crystal & space group & functional & lattice parameter a [Å] & experiment \\
\hline
FeCr2O4 & Fd-3m & LAK & 8.449 & a = 8.38 Å (spinel) \\